orthorhombic GaVTa (Imma, orthorhombic) was studied in r2SCAN, where its d component of the Ta-projected density of states at E_F equals 0.745 per eV per Ta atom.